Calculated properties

Ti₃HfSi₄ (Pm, no. 6), ordered, space group Pm, 40% unlike pairs / r2SCAN+rVV10 (remark: doubtful: it includes the strain energy of another functional's geometry) / energy per atom referenced to the Pm-ordered phase with 30% unlike pairs: 3.869 meV per atom